{"compound": "orthorhombic AlSc6YN8", "space_group": "Cmmm, #65", "method": "r²SCAN", "ΔEf [eV atom⁻¹]": -1.99}
{"compound": "rhombohedral Sn4Ag2Pd", "space_group": "R-3m, #166", "system": "lattice fixed to that of PdCu2Sn4", "method": "GGA-PBEsol", "frequency of the lowest Γ-point optical mode (negative values denote imaginary frequencies) [1/cm]": 51.07}
{"compound": "LiCd2InTe2Se2", "space_group": "Fmm2", "method": "PET-MAD-S 1.6+D3(BJ) (machine-learned potential)", "V/N [A^3/atom]": 30.0}
{"compound": "rhombohedral SnBaO3", "space_group": "R-3c, #167", "system": "lattice fixed to that of PbSnO3", "method": "GW (G0W0@PBE)", "calculated bandgap energy [eV]": 2.97, "observed": "unstrained SnBaO3 (perovskite, Pm-3m): band gap 3.2 eV"}
{"compound": "ScAlSi", "space_group": "Cmcm", "method": "PET-OMat-S (machine-learned potential)", "ΔEf [eV atom⁻¹]": -0.56}
{"compound": "tetragonal Zn2MgBeS4", "space_group": "P-42m, #111", "method": "M06-SX", "remark": "doubtful: it includes the strain energy of another functional's geometry", "mixing energy relative to BeZn3S4 and BeMg3S4 in the P-43m structure [meV/atom]": 5.689}
{"compound": "tetragonal HfCo2Ge2", "space_group": "I4/mmm, #139", "method": "LDA (VWN)", "density of states N(E) averaged over approximately EF ± 0.4 eV [states/eV per atom]": 0.703}
{"compound": "WNbGe2", "space_group": "P-6m2", "method": "optB88-vdW", "density of states N(E) averaged over approximately EF ± 0.2 eV [states/eV per atom]": 0.611, "mean magnitude of the group velocity on the Fermi surface [10⁵ m/s]": 3.806}
{"compound": "trigonal RuLiF6", "space_group": "P312, #149", "method": "DFT-LDA", "ΔEf [eV atom⁻¹]": -2.26}
{"compound": "rhombohedral TaRbO3", "space_group": "R-3, #148", "method": "revTPSS", "calculated bandgap energy [eV]": 4.57}
{"compound": "monoclinic Ag4SiGeSe6", "space_group": "Cm, #8", "method": "SCAN+rVV10", "remark": "doubtful: it includes the strain energy of another functional's geometry", "ΔEf [eV atom⁻¹]": -0.19}
{"compound": "tetragonal WZr4", "space_group": "I4/m, #87", "method": "GAM", "ΔEf [eV atom⁻¹]": 0.16}
{"compound": "orthorhombic PtK2S2", "space_group": "Immm, #71", "system": "(010) in-plane biaxial strain of +3%, no out-of-plane cell relaxation", "method": "PET-OMat-S (machine-learned potential)", "E_strained − E_unstrained [meV/atom]": 13.55, "⟨σ∥⟩ (tension positive) [GPa]": 2.714}
{"compound": "TiTaMo2", "space_group": "Fm-3m", "method": "GGA-PBEsol", "remark": "without LO-TO splitting", "highest optical phonon frequency at Γ [1/cm]": 270}
{"compound": "tetragonal Na2K2SeTe", "space_group": "P4mm, #99", "method": "r²SCAN", "conduction-band effective mass [m₀]": 0.26}
{"compound": "SrCaZr2N4", "space_group": "P4mm", "method": "GGA-PBEsol", "remark": "without LO-TO splitting", "highest optical phonon frequency at Γ [1/cm]": 736}